At the LAK ΔSCF on r²SCAN geometries level, a Zn atom (neighbours O at 1.97, 2.03 and 2.05 Å; H at 1.62 Å; nearest metal Zn at 2.77 Å; 1.62 Å from the defect) at an O vacancy with one H 2.2 Å away (charge -1; as H on metal; the missing O was bonded to 2 Ga and 1 Zn; the metals nearest to the vacant site are Ga at 1.6 Å, Ga at 1.6 Å, Zn at 2.1 Å, Ga at 3.2 Å and Zn at 3.4 Å) in amorphous InGaZnO4 (cooled at 3 K/ps) (remark: not checked against measurements; a learned potential made the glass; metals trap two of the electrons, and in HSE06 such forms are almost never as stable as charge +1; without the cell's charged background, about 0.2 eV higher per unit of positive charge) shows a ΔEB(Zn 2p) with respect to the pristine-film Zn average of 0.13 eV.
According to LAK ΔSCF on r²SCAN geometries, a Zn atom (neighbours O at 1.87, 1.89 and 2.02 Å; nearest metal Zn at 2.65 Å; 2.58 Å from the defect) at interstitial H (charge +1; as a hydroxyl; nearest metals Zn at 2.2 Å, Ga at 2.3 Å, Zn at 2.4 Å, Zn at 2.6 Å and Ga at 2.6 Å) in Ga-Zn-O in the amorphous phase (Ga:Zn at. ratio 1:1) (remark: not checked against measurements; a learned potential made the glass; without the cell's charged background, about 0.2 eV higher per unit of positive charge) has a ΔEB(Zn 2p) with respect to the pristine-film Zn average of 0.94 eV.
According to LAK ΔSCF on r²SCAN geometries, a Zn atom (with a share of the trapped electrons; neighbours O at 2.02, 2.06 and 2.14 Å; nearest metal In at 2.59 Å; 3.03 Å from the defect) at an O vacancy holding one H (charge -1; as H on metal; the missing O was bonded to 1 In, 1 Ga and 1 Zn; nearest metals Ga at 1.8 Å, Zn at 2.1 Å, In at 2.6 Å, Zn at 3.0 Å and Ga at 3.2 Å) in a-InGaZnO (In:Ga:Zn = 1:2:1) (remark: not checked against measurements; a learned potential made the glass; it may ionize in a larger cell; metals trap two of the electrons, and in HSE06 such forms are almost never as stable as charge +1; without the cell's charged background, about 0.2 eV higher per unit of positive charge) has a ΔEB(Zn 2p) with respect to the pristine-film Zn average of -0.38 eV.
According to r²SCAN ΔSCF, a Zn atom (with a share of the trapped electrons; neighbours O at 1.93, 2.04 and 2.05 Å; nearest metal Zn at 2.48 Å; 4.13 Å from the defect) at interstitial H (charge -1; as a hydroxyl; nearest metals Zn at 2.3 Å, Zn at 2.4 Å, Zn at 2.6 Å, Zn at 2.7 Å and Ga at 3.0 Å) in Ga-Zn-O in the amorphous phase (Ga:Zn at. ratio 1:2) (remark: not checked against measurements; a learned potential made the glass; metals trap two of the electrons, and in HSE06 such forms are almost never as stable as charge +1; includes a lasting rearrangement of the glass; without the cell's charged background, about 0.2 eV higher per unit of positive charge) has a ΔEB(Zn 2p) with respect to the pristine-film Zn average of -0.45 eV.
According to r²SCAN ΔSCF, a Zn atom (neighbours O at 1.91, 1.99 and 2.07 Å; H at 1.62 Å; nearest metal Zn at 2.74 Å; 1.62 Å from the defect) at interstitial H (charge -1; as H on metal; nearest metals Zn at 1.6 Å, Zn at 1.7 Å, Zn at 2.0 Å, Zn at 2.6 Å and Zn at 3.4 Å) in In-Zn-O in the amorphous phase (In:Zn at. ratio 1:3) (remark: not checked against measurements; a learned potential made the glass; usually not the lowest form at this charge; without the cell's charged background, about 0.2 eV higher per unit of positive charge) has a ΔEB(Zn 2p) with respect to the pristine-film Zn average of -0.08 eV.
According to PBEsol ΔSCF on HSE06 geometries, a Zn atom (bonded to 4 O at 1.83 to 2.08 Å; 4.0 Å from the defect's centre; 2.4 Å into the amorphous InGaZnO4 from the interface) at C on O's site with added H (charge +7; 4.6 Å into the amorphous InGaZnO4 from the interface) in a stack of all-amorphous Al₂O₃-on-InGaZnO₄ stack (remark: atoms' shifts narrowly missed their lab check; one small model of the interface; includes a wider rearrangement of the stack; an unsure alignment; atoms move off their sites) has a Zn 2p BE shift vs. the same atom without the defect of 1.05 eV, an initial-state part of the defect-induced Zn 2p BE shift (same atom, with vs. without the defect) of 1.10 eV and a core-hole screening contribution to the Zn 2p shift with respect to the same atom in the absence of the defect of -0.05 eV.
At the LAK ΔSCF on r²SCAN geometries level, a Zn atom (neighbours O at 1.90, 1.94 and 1.99 Å; H at 1.81 Å; nearest metal Zn at 2.88 Å; 1.74 Å from the defect) at an O vacancy holding one H (charge +1; as H on metal; the missing O was bonded to 2 In and 2 Zn; nearest metals Zn at 1.7 Å, In at 2.0 Å, In at 2.6 Å, Zn at 2.8 Å and Zn at 3.0 Å) in a-InGaZnO (In:Ga:Zn = 5:1:6) (remark: not checked against measurements; a learned potential made the glass; without the cell's charged background, about 0.2 eV higher per unit of positive charge) shows a ΔEB(Zn 2p) with respect to the pristine-film Zn average of 0.23 eV.
At the r²SCAN ΔSCF level, a Zn atom (neighbours O at 1.96, 1.98, 2.07 and 2.24 Å; H at 1.68 Å; nearest metal Zn at 2.74 Å; 1.68 Å from the defect) at two interstitial H from a split H2 (charge 0; as one H on metal and a hydroxyl; the metals nearest to either H are Zn at 1.7 Å, Zn at 1.8 Å, Ga at 2.3 Å, Zn at 2.5 Å and In at 2.7 Å) in amorphous In-Ga-Zn oxide (In:Ga:Zn = 1:3:6) (remark: not checked against measurements; a learned potential made the glass) shows a ΔEB(Zn 2p) with respect to the pristine-film Zn average of -0.06 eV.